Crystal  Space group  Case  measured  Theory  Remark  Result
tetragonal RbInTe2  I4/mcm, tetragonal  -  -  a fit to the RPA's screening (on r²SCAN's bands)  -  inverse screening length 1.14 Å⁻¹
AlB2-type NbB2(10-11) surface  P6/mmm, hexagonal  -  NbB2 (P6/mmm): work function 3.65 eV (thermionic emission)  LDA  -  work function 4.7 eV
tetragonal Hf4RhCu(103) surface  P4/mmm, tetragonal  -  -  r²SCAN+rVV10  -  work function 4.2 eV
monoclinic Ag2BeSiSe4(110) surface  Pc, monoclinic  -  -  r2SCAN  -  γ_surf 0.2 J m-2
TiTaSe4  P2/m  -  -  r²SCAN+rVV10  -  shear modulus 29 GPa; E 71 GPa
ScCrO3  R-3  -  -  r2SCAN  -  mass density 4.51 g cm⁻³; energy above the lowest-energy combination of other phases 54 meV atom⁻¹; atomization energy per atom 6.30 eV/atom
monoclinic Sm2W2C3(31-1) surface  C2/m, monoclinic  -  -  the study of adsorption in HSE06 (starting from r²SCAN's structures)  -  ΔE_H* (HSE06) -1.16 eV
cubic Co16CrGe7O32  P-43m, cubic  -  -  HSE06  the magnetic order is undecided  highest magnetic moment on any atom 2.63 Bohr magnetons; magnetisation μ_0M 0.93 T
Tl3AgTe2  P21/c  -  -  r²SCAN+rVV10  -  mass density 8.84 g cm⁻³; energy above the lowest-energy combination of other phases -1 meV atom⁻¹; atomization energy per atom 2.83 eV/atom
monoclinic CdZn2Te3  Cc, monoclinic  -  -  HSE06 with spin-orbit coupling where it matters, averaged at 300 K, over all directions  -  direction-averaged hole mass from HSE06 0.49 mₑ
KCrZrS4  P2/m  -  -  r²SCAN+rVV10  -  highest magnetic moment on any atom 2.74 Bohr magnetons; magnetisation μ_0M 0.00 T; min(E_non-FM) − E_FM -10 meV per magnetic atom
Ti2WO6  P-31m  (13-2) surface  -  r²SCAN+U+rVV10  -  γ_surf 1.4 J m-2
FeB-type HfSi  Pnma, orthorhombic  -  -  r2SCAN  -  theoretical E_g 0.0 eV
rock-salt SrPo  -  -  -  the study of doping limits (r²SCAN+rVV10, against HSE06's band edges)  -  upper limit of the Fermi level under n-type doping, measured down from the CBM -1.19 eV; p-type pinning level E_pin − E_VBM -0.55 eV
CsCl-type MgRh  Pm-3m  (100) surface  -  r2SCAN  -  γ_surf 1.9 J m-2
rhombohedral NbV2C2  R-3m, rhombohedral  -  -  r2SCAN  -  mass density 6.53 g cm⁻³; energy above the lowest-energy combination of other phases 59 meV atom⁻¹; atomization energy per atom 6.76 eV/atom; density of states at the Fermi energy 0.49 per eV per atom
MoRu3  P63/mmc  (20-21) surface  -  r2SCAN  -  γ_surf 3.0 J m-2
monoclinic Na2MnCr2O6  C2/m, monoclinic  -  -  r²SCAN+U  -  atomic volume 11 Å³/atom
tetragonal ordered CaSe0.5S0.5(112) surface  P-4m2, tetragonal  -  -  r²SCAN+rVV10  -  ionization potential 5.2 eV
orthorhombic Li2HgSiSe4(120) surface  Pmn21, orthorhombic  -  -  r²SCAN+rVV10  -  γ_surf 0.3 J m-2
Ni2GaO2(BO3) ludwigite  -  -  -  r²SCAN+U  -  bulk modulus B 198 GPa
SrLa2Fe6Si6  I4/mmm  -  -  r2SCAN  -  atomic volume 17 Å³/atom
tetragonal Cd4Te2SeS  I-4, tetragonal  -  -  r²SCAN+rVV10  -  ionisation energy of a hydrogen-like donor 13.8 meV; orbit radius of a donor electron in the hydrogenic model 50.7 Å; static dielectric constant for point-charge screening 10.2
monoclinic Ag2HgGeTe2Se2  C2, monoclinic  H interstitial  -  a hydrogen-like model (on r²SCAN+rVV10's band mass)  a hydrogen-like estimate  energy separation between the deepest defect level and the nearest band edge 0.01 eV; E_C − E_D 0.01 eV
Ti3Tc2Zn  P-3m1  -  -  r²SCAN+rVV10  -  bulk modulus B 185 GPa
tetragonal FeIn3(101) surface  P42/mnm, tetragonal  spin polarisation off  -  LDA  may be polar  γ_surf 1.2 J m-2
trigonal SrZrTeO6  P312, trigonal  -  -  r2SCAN  -  mass density 5.00 g cm⁻³; energy above the lowest-energy combination of other phases 24 meV atom⁻¹; atomization energy per atom 5.51 eV/atom
monoclinic Li3BaGe2  C2/m, monoclinic  -  -  r2SCAN  -  shear modulus 18 GPa; E 45 GPa
orthorhombic Mg2Ag5In  Pbam, orthorhombic  -  -  r2SCAN  -  bulk modulus B 82 GPa
Y2InSe  P63/mmc  (10-12) surface  -  r²SCAN+rVV10  -  work function 3.0 eV
tetragonal Pd8Sn2As(102) surface  P4/mmm, tetragonal  -  -  LDA  -  work function 4.7 eV
MnAl7Ti8N16  P-1  (312) surface  -  r2SCAN  -  γ_surf 1.4 J m-2